DFT results

- Ta3Si in Pm-3m: PET-OMat-S (machine-learned potential) heat of formation -0.1 eV/atom [experiment: Ta3Si (P42/n): formation enthalpy = -154 kJ/mol (298 K)]